Computed values

With PBEsol, we obtain for a (11-20)-oriented surface of Ge2Sn [No. 164] (film thickness: 6.3 Å, termination: H) an E_vac − E_CBM of 3.6 eV. Calculations on a neutral La vacancy (site 2 of 2) in WHfLa2O8 [No. 7] (supercell of 24 atoms) with PBE yield a net spin magnetisation per cell of 2.999 μB and a maximum spin magnetic moment on a single atom of 0.488 μB. Calculations on a (10-10)-oriented surface of InMg5 [No. 189] (film thickness 14.4 Å) with PBEsol yield an avg. NN distance rNN of 3.107 Å, a geometric slab thickness excluding atomic radii of 12.71 Å and a minimum interatomic distance of 3.086 Å. With PBE, we obtain for WN2 [Fd-3m] a lattice parameter along the a axis of 8.575 Å. In the lab, TaC (Fm-3m) shows a work function of 3.7 eV (vacuum work function). Calculations on a (11-20)-oriented surface of WC-type TaC (film thickness 10.6 Å) with r2SCAN+SOC yield a work function of 4.1 eV. With PBE, we obtain for a (010)-oriented surface of NiCrTe2 [No. 44] (film thickness 5.7 Å) an avg. NN distance rNN of 2.647 Å, a geometric slab thickness excluding atomic radii of 5.503 Å and a minimum interatomic distance of 2.544 Å. With PBEsol, we obtain for NbTaScYO8 [No. 3] a mean electronic dielectric constant ε∞ of 5.068 and a long-wavelength refractive index n∞ averaged over polarisation directions of 2.251. Calculations on ordered Sn0.375Si0.625 [No. 215] with GFN1-xTB (tight binding) yield a polycrystalline longitudinal elastic wave velocity vl of 5.151 km/s, a transverse wave speed cT in a polycrystalline solid of 2.524 km/s and a θD from the mean sound velocity of 286.5 K. Calculations on a (11-20)-oriented surface of TiS [No. 187] (film thickness 11.4 Å) with PBEsol (remark: doubtful: it includes the strain energy of another functional's geometry) yield a surface energy σ of 1.9 J m-2. As measured, bulk ZnF2 (P42/mnm) has a band gap of 7.0 eV. Calculations on a (110)-oriented surface of rutile ZnF2 [No. 136] (film thickness 13.6 Å) with PBE0@PBE yield a calculated band-gap energy of 6.5 eV. With r2SCAN, we obtain for S-site Sb in pyrite-type CdS2 (1 out of 16) a substitutional energy of 1.5 eV. Calculations on Li4Mg4AsP3 [P-43m] with MS2 (remark: doubtful: it includes the strain energy of another functional's geometry) yield a mixing enthalpy with respect to F-43m LiMgP and F-43m LiMgAs of 2.990 meV per atom.